Computed values

DFT (r2SCAN) run on InGaZnO4 (IGZO) (space group Imma) finished: formation energy = -1.8 eV/atom
DD-PBE0 run on A-lanthanum oxide, shear strain of +2.4% between the [0001] and [11-20] directions finished: calculated min. direct gap = 5.837 eV; vs observed: La2O3 (C-form, Ia-3): optical gap = 5.6 eV (film, onset of strong absorption, UV absorption edge)
DFT (PBEsol) run on Ni2Nb (space group Cmcm), -0.8% biaxial strain parallel to (001) finished: density of electronic states g(E) within roughly 0.2 eV on either side of the Fermi level = 0.636 states/eV per atom, elastic strain energy = 1.814 meV atom⁻¹, average in-plane normal stress (+ tensile, − compressive) = -3.212 GPa
SevenNet-0 (machine-learned potential) run on Ir4NbMg3 (space group P4/mmm) finished: formation energy = -0.5 eV/atom
DFT (PBEsol) run on PdCoNbSi2 (space group I-4m2) finished: formation energy = -0.5 eV/atom
hybrid DFT (HSE06) run on SnGe (space group Pmna), ε_[010] = -1%, uniaxial finished: volume per atom = 29 Å^3/atom
SevenNet-l3i5 (machine-learned potential) run on Sn2AuInNi2 (space group P-4m2), constrained to the Cu2InAuSn2 lattice finished: lowest zone-centre optic mode frequency (negative when imaginary) = 40.18 1/cm
SevenNet-0 (machine-learned potential) run on Y2Ru2Ga (space group Immm) finished: Voigt–Reuss–Hill shear modulus = 22.92 GPa, VRH Young's modulus = 64.44 GPa, Poisson's ratio (Voigt–Reuss–Hill average) = 0.406, longitudinal sound speed in the polycrystalline material = 4.459 km/s, S-wave velocity of the polycrystalline material = 1.774 km/s, ΘD (elastic) = 218.6 K
DFT (PBEsol) run on In5P2As3 (space group Cm), 1.5 GPa finished: lowest zone-centre optic mode frequency (negative when imaginary) = 45.67 1/cm
SevenNet-l3i5 (machine-learned potential) run on Ag3Ir2 (space group R-3m) finished: formation energy = 0.3 eV/atom
OFR2 run on Ti6PdPt (space group Pm-3), +2.25% biaxial strain in the (110) plane finished: density of electronic states g(E) within roughly 0.2 eV on either side of the Fermi level = 1.266 states/eV per atom, elastic strain energy = 8.947 meV atom⁻¹, average in-plane normal stress (+ tensile, − compressive) = 4.298 GPa
DFT (r2SCAN) run on Tl2SiSe3 (space group P-1), -2.4% (001) biaxial strain, out-of-plane dimension fixed finished: lowest zone-centre optic mode frequency (negative when imaginary) = 26.47 1/cm